Calculated properties

Q: What does r2SCAN give for ScHf5Si4 in Amm2?
A: The phonon-limited resistivity at 300 K along the best direction is 44.37 μΩ cm, the ratio of the highest to the lowest resistivity by direction is 1.24, the phonon-limited resistivity at 77 K by Ziman's formula in r2SCAN is 7.65 μΩ cm, the rise of the phonon-limited resistivity with temperature at 300 K in r2SCAN is 0.374 % per K, the Drude lifetime of the electrons at 300 K in r2SCAN is 9.4 fs and the plasma energy in r2SCAN is 3.21 eV.

Task: estimate the r²SCAN+U result for monoclinic CaLaMnNbO<sub>6</sub> in P2<sub>1</sub>.
Answer: net magnetic moment 0.00 μB/atom

Q: What does Boltzmann equation in the hybrid HSE06 give for monoclinic CuBeGaSe<sub>3</sub> in Cm?
A: The share of the lattice thermal conductivity that is tunnelling between modes at 300 K by the Boltzmann equation in HSE06 is 0.73 %, the ratio of the best direction's lattice thermal conductivity to the worst's at 300 K by the Boltzmann equation in HSE06 is 1.28, the lattice thermal conductivity in its worst direction at 300 K by the Boltzmann equation in HSE06 is 8.58 W/(m K), the mean width of the phonons, as a share of their frequency, at 300 K by the Boltzmann equation in HSE06 is 1.38 % and the mean lattice thermal conductivity in HSE06 at 300 K is 9.66 W/(m K).

Task: estimate the r²SCAN+rVV10 result for PdAsSe in P213.
Answer: shear modulus 41 GPa and Young's modulus 110 GPa

Q: What does r²SCAN+rVV10 give for orthorhombic CaNiIn<sub>4</sub> (112) in Cmcm (spin polarization neglected)?
A: The surface energy is 0.95 J/m2.

Task: estimate the RPA on RPBE's orbitals, for r²SCAN's lowest face result for triclinic Cu<sub>6</sub>Zn<sub>2</sub>Ge in P-1.
Answer: surface energy by the RPA 1.20 J/m²

Task: estimate the PBEsol, with HSE06's band energies result for rhombohedral Rb<sub>3</sub>Au<sub>3</sub>As<sub>2</sub> in R-3m.
Answer: weighted hole mobility, the mobility times the density-of-states mass to the power 3/2 41 cm²/(V s) and hole mobility in the basal plane, where the crystal is tetragonal, trigonal or hexagonal 7 cm²/(V s)

Task: estimate the HSE06 result for Tl2CeCu2Se4 in C2/m.
Answer: calculated least direct gap 1.55 eV, density 7.16 g/cm³ and energy above competing phases 48 meV/atom

Q: What does TASK give for Rb3Ag3As2 in R-3m?
A: The calculated excess of the least direct gap over the band gap in TASK is 0.00 eV.

Task: estimate the PBE0 result for tetragonal vanadium oxydifluoride in I4cm.
Answer: volume 13.5 Å³/atom

Q: What does r2SCAN give for rhombohedral BaMg<sub>2</sub>(PO<sub>4</sub>)<sub>2</sub> in R-3?
A: The density is 3.97 g/cm³, the energy above competing phases is -12 meV/atom and the cohesive energy is 5.66 eV/atom.

Q: What does PBEsol give for cubic Ru<sub>3</sub>Ge<sub>7</sub> in Im-3m?
A: The bulk modulus is 152 GPa.